Simulation summary

titanium orthosilicate (TiSiO4) [#5], +4.5% uniaxial strain parallel to [001]
functional: HSEsol
calculated lowest direct bandgap: 5.295 eV

BiNa6P [#166], +1.2% equibiaxial strain in (0001)
functional: HSE06
calculated lowest direct bandgap: 0.458 eV

In4GaBN6 [Cm]
functional: optB88-vdW
calculated lowest direct bandgap: 0.606 eV

ordered Sn0.5Ge0.5Sb2Te4, isolated sheet, +2% equibiaxial in-plane strain
functional: PBEsol
calculated lowest direct bandgap: 0.698 eV

MgCd2Te3 [P3m1], +2% biaxial strain in the (0001) plane
functional: PBEsol+D3
calculated lowest direct bandgap: 0.884 eV

CsRbSnBr2Cl4 [I-4m2], +4.5% shear strain between [100] and [001]
functional: HSE06@PBE
calculated lowest direct bandgap: 3.170 eV

HP3-silicon disulfide
functional: GW (G₀W₀@PBE)
calculated lowest direct bandgap: 4.164 eV

Sr2H3I [P-3m1], +2% uniaxial strain along [1-100], other dimensions held
functional: HSE06@PBE
calculated lowest direct bandgap: 3.535 eV

ordered In0.25Ga0.25Al0.5N [#6], -2.4% equibiaxial strain in (010)
functional: PBE
calculated lowest direct bandgap: 2.092 eV

GeO4Ti [#65], in the unit cell of GeSiO4
functional: LDA (VWN)
calculated lowest direct bandgap: 1.359 eV

MgZnPI [P3m1]
functional: AM05
calculated lowest direct bandgap: 1.045 eV

InSbSe2Te [#160]
functional: PBE+D3(BJ)
remark: doubtful: the gap is so narrow that the bands may be crossed or inverted
calculated lowest direct bandgap: 0.273 eV